Calculated properties

formula & space group & system & functional & remark & result \\
\hline
MoSi2 & I4/mmm & free-standing 1.13 nm thick (110) film, 5 atomic layers, with 5.6 O atoms/nm² adsorbed in an ordered layer on the top face & RPBE on rescaled r2SCAN geometries & this method missed its lab check on elements' work functions & work function (mean of the top and bottom faces) 4.27 eV \\
an adlayer of acac on Si-terminated IrSi(011) (axes b < a < c) & - & 1.57 nm² cell, acac: acetylacetonate & rev-vdW-DF2 & - & work function (2.5 per nm²) 3.14 eV; mean Bader charge per adsorbate (2.5 per nm²) -1.11 e; work function (3.2 per nm²) 3.80 eV; mean Bader charge per adsorbate (3.2 per nm²) -1.06 e; work function (5.1 per nm²) 4.28 eV; mean Bader charge per adsorbate (5.1 per nm²) -0.75 e \\
a rearranged form of bare C54-TiSi2(001), after adsorbing 11.5 H per nm² & - & 1.57 nm² cell & rev-vdW-DF2//r2SCAN+rVV10 & a rebuilt layer, which a real surface needn't reach & work function 4.45 eV; change in work function from the unmodified surface -0.13 eV \\
atomic nitrogen on the Si-terminated (011) face of RhSi with the MnP structure (lattice axes b < a < c) & - & surface cell area 1.58 nm² & rev-vdW-DF2 & the surface itself rearranges & work function (10.1 per nm²) 5.57 eV; mean Bader charge per adsorbate (10.1 per nm²) -1.72 e \\